First-principles data

* AgLaPt2Al2 (space group No. 164): r2SCAN volume 19.3 Å^3/atom